First-principles data

[r2SCAN meta-GGA] Ni3Pt7Cu2 (space group Fmmm, No. 69): formation energy per atom = -0.12 eV atom⁻¹
[r2SCAN meta-GGA] RuOF (space group P41212): formation energy per atom = -1.34 eV atom⁻¹
[r2SCAN meta-GGA] MgGaSn2 (space group P4/mmm): formation energy per atom = 0.07 eV atom⁻¹
[r2SCAN meta-GGA] Hf2MnCo5B2 (space group P4/mbm, No. 127): formation energy per atom = -0.48 eV atom⁻¹